Computed values

Formula & Case & Theory & Remark & Result \\
\hline
polar orthorhombic ZrO2 whose cation sites are 6.25% Gd and 3.12% Ti, with 1.56% of the O sites vacant to compensate & fully relaxed, one Zr29Gd2TiO63 SQS, uniform switching through the tetragonal P4_2/nmc structure & GGA-PBEsol & not checked against measurements & ferroelectric switching barrier 19.6 meV per formula unit; ΔE(reversed − initial), same dopant site occupancy 0.5 meV per formula unit; P_s = ΔP/2 along the c axis 48.1 μC cm⁻² \\
dissociative electron attachment to gas-phase SiCl2(NH3) producing SiCl2⁻ and NH3 & - & ωB97M-V//ωB97X-D3(BJ) & not checked against measurements & E_th (thermochemical, 0 K) -0.23 eV \\
methyl-terminated OSG (SiCOH) with Me/Si = 1.0 (Si22C22O33H66 cell) & one triplet O2 molecule, at the bottleneck in one periodic cell, closest contact 2.43 Å between O of the gas and H of the glass, opening centred 2.02 Å from the nearest atom of the undisturbed structure & transition-state theory on r²SCAN+rVV10 & not checked against measurements; the glass is a bond-switching model; the search can miss sites where the gas takes an electron or reacts; a lower path may be missing; uncertain by an order of magnitude or more; a real film may be far more permeable & cell-specific log10 permeability (mol/(m s Pa), dilute gas, T = 25 °C) -16.6; cell-specific log10 permeability (mol/(m s Pa), dilute gas, T = 200 °C) -15.9; cell-specific log10 permeability (mol/(m s Pa), dilute gas, T = 400 °C) -15.4 \\
interstitial-type H defect near the boundary of non-crystalline Al2O3 on non-crystalline In3GaZn2O8 & amorphous Al2O3 layer, 2.3 Å away from interface 1, bonded to 1 oxygen when the charge is +1, and to 1 gallium and 1 indium when it is -1 & HISS & one site in one model; shallow levels aren't counted & stable defect charge from VBM to CBM of amorphous In3GaZn2O8 1 e \\
unsupported 4-cation-layer (101) slab cleaved from ferroelectric o-HfO2 (Pca21) & polarization along the c axis, (1×2) surface cell, 1 O²⁻ added to the positive side and 1 removed from the negative side per 73 Å² & r²SCAN+rVV10 & not checked against measurements; it may have no barrier to the lower form; only metastable & average bond length d_avg of O coordinated to 2 metal atoms at the surface with negative polarization charge 2.01 Å; average net Bader charge of O with 2 cation neighbors at the P− surface -1.26 e; average bond length d_avg of O coordinated to 3 metal atoms at the surface with negative polarization charge 2.12 Å; average net Bader charge of O with 3 cation neighbors at the P− surface -1.30 e \\
gas-phase reaction SiI(NMe2)3 → SiI(NMe2)2 + NMe2 & - & ωB97M-V//PBE0-D3(BJ) & not checked against measurements & ΔH_diss(298 K) of the bond 404.7 kJ mol⁻¹; reaction Gibbs energy, Δ_rG, at T = 298 K and p = 1 bar 344 kJ mol⁻¹; reaction Gibbs energy, Δ_rG, at T = 500 K and p = 1 bar 301 kJ mol⁻¹; reaction Gibbs energy, Δ_rG, at T = 700 K and p = 1 bar 260 kJ mol⁻¹ \\
Zr atom adsorbed on free-standing defective graphene with a tetravacancy, one C and its first-neighbour shell being absent & in its adsorbed configuration & r²SCAN+rVV10 & - & Bader partial charge of zirconium 2.10 e; Hirshfeld moment on Zr 0.00 Bohr magnetons; total magnetisation 0 Bohr magnetons; nearest-neighbor Zr–C distance 2.27 Å \\
a-In–Ga–Zn–O with cation ratio In:Ga:Zn = 10:1:1 & In atom (bonded to 5 O; 2.98 Å from the defect) at interstitial H (charge -1; as a hydroxyl; nearest metals In at 2.6 Å, In at 2.6 Å, In at 2.8 Å, In at 2.9 Å and In at 3.0 Å) & HSE06 on r²SCAN geometries & such values missed their lab check, which had only other elements; a learned potential made the glass; it may ionize in a larger cell; metals trap two of the electrons, and in HSE06 such forms are almost never as stable as charge +1; includes a lasting rearrangement of the glass & ¹¹⁵In quadrupolar coupling constant C_Q 242 MHz \\